{"formula": "tetragonal Al2BeSiN4", "sg": "I-42m", "xc": "r2SCAN meta-GGA", "percent change of axes for 1 percent of volume (a)": 0.36, "percent change of axes for 1 percent of volume (c)": 0.29}
{"formula": "cinnabar-type mercury selenide", "xc": "r2SCAN+rVV10", "percent change of axes for 1 percent of volume (a)": 0.42, "percent change of axes for 1 percent of volume (c)": 0.17}
{"formula": "tetragonal VCa2O4", "sg": "I-42d", "xc": "r2SCAN+U", "percent change of axes for 1 percent of volume (a)": 0.36, "percent change of axes for 1 percent of volume (c)": 0.28}
{"formula": "CsAg(NO3)2", "sg": "C2/m", "xc": "r2SCAN meta-GGA", "percent change of axes for 1 percent of volume (a)": 0.41, "percent change of axes for 1 percent of volume (b)": 0.32, "percent change of axes for 1 percent of volume (c)": 0.38}
{"formula": "hexagonal Ti3Se4", "sg": "P63/m", "xc": "r2SCAN meta-GGA", "percent change of axes for 1 percent of volume (a)": 0.37, "percent change of axes for 1 percent of volume (c)": 0.25}
{"formula": "hexagonal Ta5S8", "sg": "P63/mmc", "xc": "r2SCAN meta-GGA", "percent change of axes for 1 percent of volume (a)": 0.27, "percent change of axes for 1 percent of volume (c)": 0.45}
{"formula": "alpha-lead dioxide", "xc": "r2SCAN meta-GGA", "percent change of axes for 1 percent of volume (a)": 0.10, "percent change of axes for 1 percent of volume (b)": 0.55, "percent change of axes for 1 percent of volume (c)": 0.35}
{"formula": "FeB-type TiSi", "sg": "Pnma", "xc": "r2SCAN meta-GGA", "percent change of axes for 1 percent of volume (a)": 0.41, "percent change of axes for 1 percent of volume (b)": 0.29, "percent change of axes for 1 percent of volume (c)": 0.30}
{"formula": "MAB phase Mn2AlB2", "sg": "Cmmm", "xc": "r2SCAN meta-GGA", "percent change of axes for 1 percent of volume (a)": 0.21, "percent change of axes for 1 percent of volume (b)": 0.24, "percent change of axes for 1 percent of volume (c)": 0.55}
{"formula": "CsTbSiS4", "sg": "P212121", "xc": "r2SCAN+rVV10", "percent change of axes for 1 percent of volume (a)": 0.34, "percent change of axes for 1 percent of volume (b)": 0.24, "percent change of axes for 1 percent of volume (c)": 0.42}
{"formula": "hexagonal Gd3WO9B", "sg": "P63", "xc": "r2SCAN meta-GGA", "percent change of axes for 1 percent of volume (a)": 0.34, "percent change of axes for 1 percent of volume (c)": 0.32}
{"formula": "NbS2Cl2", "sg": "C2/m", "xc": "r2SCAN+rVV10", "percent change of axes for 1 percent of volume (a)": 0.20, "percent change of axes for 1 percent of volume (b)": 0.07, "percent change of axes for 1 percent of volume (c)": 0.71}
{"formula": "hexagonal Co6DyGe6", "sg": "P6/mmm", "xc": "r2SCAN meta-GGA", "percent change of axes for 1 percent of volume (a)": 0.38, "percent change of axes for 1 percent of volume (c)": 0.24}
{"formula": "tetragonal Pt3SrP", "sg": "P4/nmm", "xc": "r2SCAN meta-GGA", "remark": "In frozen waves, with the same functional and other k-points, the mode nearest to the one at 10 cm⁻¹ lies at 11i, so that frequency is doubtful", "percent change of axes for 1 percent of volume (a)": 0.40, "percent change of axes for 1 percent of volume (c)": 0.20}
{"formula": "rhombohedral ScSiSe3", "sg": "R-3", "xc": "r2SCAN+rVV10", "percent change of axes for 1 percent of volume (a)": 0.14, "percent change of axes for 1 percent of volume (c)": 0.73}
{"formula": "hexagonal Fe2Ta", "sg": "P63/mmc", "xc": "r2SCAN meta-GGA", "percent change of axes for 1 percent of volume (a)": 0.33, "percent change of axes for 1 percent of volume (c)": 0.33}